DFT results

| compound | symmetry | method | estimated ΔE_Stokes(Eu²⁺) [eV] | estimated Eu²⁺ emission bandwidth at room temperature [meV] |
|---|---|---|---|---|
| strontium disulfide | No. 140 | an estimate of Eu²⁺'s light (r2SCAN+U ΔSCF and a learned potential's force constants) | 0.21 | 177 |